Simulation summary

H2MnO2 (space group C2/m), point defect Vac(H) (q = 0), periodic cell with 30 atoms; LDA; total spin magnetic moment of the cell: 1 Bohr magnetons; largest single-site spin moment (m_max): 4.795 Bohr magnetons
MgRbHBr2 (space group Pmmm), point defect Vac(Br) (q = 0), periodic cell with 30 atoms; GGA-PBEsol; total spin magnetic moment of the cell: 1 Bohr magnetons; largest single-site spin moment (m_max): 0.025 Bohr magnetons
MnCd2S3 (space group P3m1), point defect In(Cd) (site 2 of 2), 25% In doping; r²SCAN (remark: not the ground state; doubtful: the moment doesn't fit the electron count, so bands are partly filled on this k-mesh); total spin magnetic moment of the cell: 9.286 Bohr magnetons; largest single-site spin moment (m_max): 4.335 Bohr magnetons
ordered In0.2Al0.8N (space group R-3m), point defect N(i) (q = 0), periodic cell with 40 atoms; r²SCAN; total spin magnetic moment of the cell: 1 Bohr magnetons; largest single-site spin moment (m_max): 0.237 Bohr magnetons
AlGaO3 (space group R-3), point defect Vac(Ga) (q = 0), periodic cell with 40 atoms; r²SCAN; total spin magnetic moment of the cell: 3 Bohr magnetons; largest single-site spin moment (m_max): 0.585 Bohr magnetons
ZrSiC2 (space group P3m1), point defect Vac(C) (q = 0) (next to 4 Zr), periodic cell with 32 atoms; r²SCAN (remark: doubtful: the moment doesn't fit the electron count, so bands are partly filled on this k-mesh); total spin magnetic moment of the cell: 1.312 Bohr magnetons; largest single-site spin moment (m_max): 0.147 Bohr magnetons
HgCd5S5Se (space group P31m), point defect As(S) (next to 4 Cd), 6.67% As doping; r²SCAN; total spin magnetic moment of the cell: 1 Bohr magnetons; largest single-site spin moment (m_max): 0.246 Bohr magnetons
ordered Ge0.75Si0.25O2 (space group C2), point defect Vac(Ge) (q = 0) (site 2 of 2), periodic cell with 24 atoms; r²SCAN; total spin magnetic moment of the cell: 4 Bohr magnetons
KZnP (space group P63/mmc), In substituting for Zn, under -1% of biaxial strain in the (0001) plane, 1 in 8; r²SCAN (remark: doubtful: the moment doesn't fit the electron count, so bands are partly filled on this k-mesh); total spin magnetic moment of the cell: 0.891 Bohr magnetons; largest single-site spin moment (m_max): 0.099 Bohr magnetons
GeBi2Te4, point defect Br(Te) (next to 6 Bi) in a sheet, 6.25% Br-doped, at an in-plane biaxial strain of +3%; GGA-PBE (remark: doubtful); total spin magnetic moment of the cell: 0.462 Bohr magnetons; largest single-site spin moment (m_max): 0.017 Bohr magnetons
LiGe2N3 (space group Cmc2_1), point defect C(N) (4-fold site), 1 out of 18; SCAN; total spin magnetic moment of the cell: 1 Bohr magnetons; largest single-site spin moment (m_max): 0.393 Bohr magnetons
B1 lead monosulfide, point defect S(Pb) (q = 0), periodic cell with 32 atoms; GGA-PBEsol; total spin magnetic moment of the cell: 2 Bohr magnetons; largest single-site spin moment (m_max): 0.533 Bohr magnetons
Zn2CdMg3O6 (space group P3m1), point defect N(O) (site 4 of 6), 1 out of 18; GGA-PBE (remark: doubtful); total spin magnetic moment of the cell: 0.314 Bohr magnetons; largest single-site spin moment (m_max): 0.097 Bohr magnetons
sillimanite (Al2SiO5), point defect Vac(Al) (q = 0) (4-fold site), periodic cell with 32 atoms; LDA; total spin magnetic moment of the cell: 2.999 Bohr magnetons; largest single-site spin moment (m_max): 0.636 Bohr magnetons
HfGeZrTiO8 (space group C2), point defect Cu(i) (q = 0), periodic cell with 24 atoms; r²SCAN; total spin magnetic moment of the cell: 1 Bohr magnetons; largest single-site spin moment (m_max): 0.791 Bohr magnetons
HfSiO4 (space group F-43m), Ag substituting for Si, 1 in 4; GGA-PBE; total spin magnetic moment of the cell: 1 Bohr magnetons; largest single-site spin moment (m_max): 0.124 Bohr magnetons